First-principles data

CaAuInAl (Cmc21); r²SCAN; interband imaginary permittivity ε″ at 3 eV 15; interband imaginary permittivity ε″ at 5 eV 4.5
ZnAu2Sr2 (C2/m); r²SCAN; interband imaginary permittivity ε″ at 3 eV 5.8; interband imaginary permittivity ε″ at 5 eV 4.8
Ga2CoLa6 (P-62m); r²SCAN; interband imaginary permittivity ε″ at 3 eV 11; interband imaginary permittivity ε″ at 5 eV 5.1
Ga2Rh4NiCo (P4/mmm); r²SCAN; interband imaginary permittivity ε″ at 3 eV 17; interband imaginary permittivity ε″ at 5 eV 6.1
UBe13 (Fm-3c); r²SCAN; interband imaginary permittivity ε″ at 0.5 eV 131; interband imaginary permittivity ε″ at 0.75 eV 59; interband imaginary permittivity ε″ at 1 eV 24; interband imaginary permittivity ε″ at 1.25 eV 21; interband imaginary permittivity ε″ at 1.5 eV 15; interband imaginary permittivity ε″ at 2 eV 17
AuFeNb2 (P4/mmm); r²SCAN; interband imaginary permittivity ε″ at 3 eV 18; interband imaginary permittivity ε″ at 5 eV 10
Ti8CN2 (C2/m); r²SCAN; interband imaginary permittivity ε″ at 3 eV 12; interband imaginary permittivity ε″ at 5 eV 8.4
BaZnIn3 (I4mm); r²SCAN; interband imaginary permittivity ε″ at 0.5 eV 43; interband imaginary permittivity ε″ at 0.75 eV 20; interband imaginary permittivity ε″ at 1 eV 16; interband imaginary permittivity ε″ at 1.25 eV 19; interband imaginary permittivity ε″ at 1.5 eV 30; interband imaginary permittivity ε″ at 2 eV 21